First-principles data

- first intermediate in the aqueous cleavage of the B-O bond of B(OH)2-OSi(OH)3 (a cluster model of borosilicate glass) by HF, 1 further explicit water, etchant at 1 mol/L, associative path; at this point: adduct: ωB97M-V/SMD//B3LYP-D4 WBI of the B–O bond to the leaving group 0.77, IAO atomic charge at the B centre 0.94 e, IAO atomic charge on the departing O atom -0.93 e, Wiberg bond index of the newly formed B–F bond 0.55
- monoclinic ZrO2(-111), hydroxylated with 2.3 nm⁻² terminal OH, 2.3 nm⁻² bridging OH and 2.3 nm⁻² H2O, reaction O-H* + ZrCp(NMe2)3 → O-Zr(C5H5)(NMe2)2* + HNMe2 (first ligand exchange), 1.33 nm² slab cell: transition-state theory on r2SCAN+rVV10 (remark: this method missed its lab check on barriers; a lower path may exist) log10 of the surface reaction rate constant in s⁻¹, starting from the adsorbed state, at 100 °C 10.5, log10 of the surface reaction rate constant in s⁻¹, starting from the adsorbed state, at 200 °C 11.1, log10 of the surface reaction rate constant in s⁻¹, starting from the adsorbed state, at 300 °C 11.6, log10 of the surface reaction rate constant in s⁻¹, starting from the adsorbed state, at 400 °C 11.8
- gas-phase dissociative electron attachment e⁻ + InCpCl2 → InCl2 + Cp⁻: CCSD(T)//ωB97X-D3(BJ) (remark: not checked against measurements) thermodynamic threshold energy at 0 K 0.47 eV
- Rh in Fm-3m, randomly placed Pt atoms on Rh sites, 25.0 for every 100 atomic sites of the perfect crystal: DFT-PBEsol DOS at EF 1.4 states/(eV atom)
- SiO2 on strain-relaxed Si0.75Ge0.25(001), Ge atom (bonded to 3 Si at 2.38 to 2.48 Å; 0.0 Å from the defect's centre; 0.4 Å into the Si0.75Ge0.25 from the interface) at a Ge dangling bond (backed by three Si) (charge -1; 0.4 Å into the Si0.75Ge0.25 from the interface) in a stack: hybrid DFT (HSE06) (remark: one small model of the interface; the alloy is an ordered stand-in) Ge IAO charge (ground state) -0.33 e
- sodium interstitial in amorphous Ru80P20, initially placed in the largest voids and relaxed, averaged over sites: PBEsol on r2SCAN geometries (remark: not checked against measurements; a learned potential made the glass) solution energy with respect to elemental bulk Na 2.10 eV
- bare Cu(110), reaction N2H4 → NH2* + NH2* (dissociative adsorption), 1.08 nm² cell: transition-state theory on rev-vdW-DF2//r2SCAN+rVV10 (remark: r2SCAN+rVV10 missed its lab check on barriers; a structure isn't fully relaxed) log10 of the surface reaction rate constant in s⁻¹, starting from the adsorbed state, at 100 °C 4.8, log10 of the surface reaction rate constant in s⁻¹, starting from the adsorbed state, at 200 °C 6.7, log10 of the surface reaction rate constant in s⁻¹, starting from the adsorbed state, at 300 °C 7.9, log10 of the surface reaction rate constant in s⁻¹, starting from the adsorbed state, at 400 °C 8.8
- amorphous InGaZnO4 with 6.9 OH per nm², surface Ga atom (bonded to 4 O, and to Cl of the adsorbate; 2.3 Å below the adsorbate-free surface's top heavy atom) beside the adsorbed product of the step O-H* + O-ZrCl3* → (O)2ZrCl2* + HCl (earlier: ZrCl4 binds at O-H and loses Cl as HCl), coverage 0.86 per nm²: r2SCAN ΔSCF on r2SCAN+rVV10 geometries (remark: its lab check passed, but had no case like this; one small patch, and a learned potential made the glass; the surface is metastable, as it has a lower form; its calibration, in a metal, may not carry over; the product may have lower forms) EB(Ga 2p3/2) (adsorbate-free surface E_vac = 0, calibrated to one experimental line) 1122.09 eV
- O-site F dopant in amorphous InGaZnO (In/Ga/Zn = 4/2/3): HSE06 (relaxed in HSE06) (remark: a learned potential made the glass; not checked against measurements; some of the neutral vacancies are shallow in r2SCAN, and may ionise in a larger cell) standard deviation over sites of the Fermi level, counted upwards from the conduction band minimum, at which the ion takes two electrons and parts into a neutral O vacancy and a distant ion (charge +1) 0.15 eV
- monoclinic HfO2 in P21/c, Y on Hf's site next to interstitial Cu, charge +1, spin 1/2, about C1 symmetry, nucleus: Cu with 4 O at 1.90 to 1.92 Å and 2 Hf at 2.55 Å, part of the defect and with the most spin: PBEsol on HSE06 geometries (remark: transition-metal guests' couplings missed their lab check; much of the isotropic part may be the PAW potential's error; the orbital term is left out, and may be large) ⁶³Cu isotropic hyperfine constant -239 MHz
- WO3 in P21/c, Pd(i): G₀W₀@r2SCAN + r2SCAN relaxation energies (remark: a lower state may be missing; less sure for a partly filled d or f shell; the host's gap is unsure; not converged with the cell's size; not checked against measurements) E(2+/+) - E_VBM 2.33 eV
- In-Ga-Zn oxide (amorphous, 5:1:3 metal atomic ratio), mean spectrum of 8 random O atoms, quenched structure 6, no defects, broadening of 1 eV, energy axis shifted so the ZnO peak matches experiment: r2SCAN with half a core hole (remark: not checked against measurements; a learned potential made the glass) O K-edge XANES peak height (absolute cross section, peak 1 of 2) 0.91 Mb, O K-edge XAS intensity at the top of peak 2 of 2 (as a cross section) 0.92 Mb
- gallium zinc oxide (amorphous, 1 Ga per 1 Zn), O atom (neighbours Ga at 1.85 Å (which has 4 O), Ga at 2.00 Å (6 O), Zn at 2.04 Å (4 O), Zn at 2.18 Å (3 O); 2.87 Å from the defect) at an O vacancy (charge 0; the missing O was bonded to 1 Ga and 2 Zn; nearest metals Zn at 1.4 Å, Ga at 1.7 Å, Zn at 1.9 Å, Ga at 3.1 Å and Ga at 3.4 Å), 1 eV line broadening, absolute energy scale set by the measured peak of ZnO: LAK with a full core hole on r2SCAN geometries (remark: not checked against measurements; a learned potential made the glass) O K-edge XANES peak height (absolute cross section, peak 1 of 2) 1.16 Mb, O K-edge XAS intensity at the top of peak 2 of 2 (as a cross section) 0.85 Mb
- sphalerite ZnSe, Nb(Zn): hybrid DFT (HSE06) shortest Nb–Se bond length, q = +3 2.40 Å, displacement of Nb from the lattice site in charge state +3 0.07 Å, shortest Nb–Se bond length, q = +1 2.54 Å, displacement of Nb from the lattice site in charge state +1 0.06 Å
- α-cristobalite SiO2(101) with trimethylsiloxy and OH coverages of 2.4 and 2.4 nm⁻², one impact of a neutral 50 eV Ar atom, incident along the normal, on a line that passes 1.79 Å from H 0.4 Å above the top and 1.19 Å from H 0.1 Å below the top, slab at 0 K, depths below the host's highest atom, negative above it: r2SCAN molecular dynamics (remark: one trajectory, not a mean) substrate kinetic energy Ek at 0.8 fs 0.00 eV, substrate kinetic energy Ek at 5 fs 0.00 eV, substrate kinetic energy Ek at 9.2 fs 0.01 eV, substrate kinetic energy Ek at 13.4 fs 0.15 eV, substrate kinetic energy Ek at 17.7 fs 0.93 eV, substrate kinetic energy Ek at 22 fs 2.01 eV
- tungsten-doped rutile GeO2 (P42/mnm), 6.25% Ge-site substitution, 2.2×10²¹ cm⁻³, periodic array of neutral dopants, at the undoped r2SCAN lattice, a competing form, site symmetry mmm: DFT (r2SCAN) (remark: not checked against measurements) energy relative to the preferred form with site symmetry mmm 0.240 eV, average W nearest-neighbor distance 1.962 Å, minimum nearest-neighbor bond length d_min of W 1.947 Å, max. W NN distance 1.970 Å, displacement of the W atom from its ideal lattice site 0.00 Å